DFT results

TaNb14Zn in P4/mmm, tetragonal
functional: r2SCAN
CIELAB lightness: 84
CIELAB a*: 3
CIELAB b*: 9
C* (CIELAB color): 10

EuSeO4 in Cmcm, orthorhombic
functional: r2SCAN
occupation n_5d per Eu atom: 0.7
DOS-weighted average of E − E_F over occupied Eu 5d states: -7.07 eV
occupation n_4f per Eu atom: 6.7
DOS-weighted average of E − E_F over occupied Eu 4f states: -0.14 eV
occupation n_4p per Se atom: 1.4
DOS-weighted average of E − E_F over occupied Se 4p states: -9.64 eV

Mn5Si3O12 in I41/a, tetragonal
functional: r2SCAN+U shifted to the HSE06 gap
long-wavelength refractive index: 1.91
ε_∞: 3.64
real part of the complex refractive index at 589 nm: 1.96
birefringence Δn at long wavelengths: 0.022
optical anisotropy Δn (589 nm): 0.030
reciprocal dispersive power: 16

C18H54B2P2Si4 in P-1, triclinic
functional: r2SCAN+rVV10
average electron effective mass: 0.77 mₑ

Ta2Ge in Pnma, orthorhombic
functional: r2SCAN
real relative permittivity (n² − k²) at 633 nm: 3.2
ε_2 at 633 nm: 24

CaMgAg4In2 in R-3m, rhombohedral
functional: r2SCAN
imaginary part of the dielectric constant due to interband transitions at 0.5 eV: 61
imaginary part of the dielectric constant due to interband transitions at 0.75 eV: 29
imaginary part of the dielectric constant due to interband transitions at 1 eV: 22
imaginary part of the dielectric constant due to interband transitions at 1.25 eV: 25
imaginary part of the dielectric constant due to interband transitions at 1.5 eV: 22
imaginary part of the dielectric constant due to interband transitions at 2 eV: 20

RbK3Cd2H8 in P-3m1
functional: r2SCAN
V/N: 21 A^3/atom

Ca2RhGa in P21/m, monoclinic
functional: r2SCAN
average volume of calcium atoms by Bader partitioning: 15.8 Å3
average volume of rhodium atoms by Bader partitioning: 36.5 Å3
average volume of gallium atoms by Bader partitioning: 30.1 Å3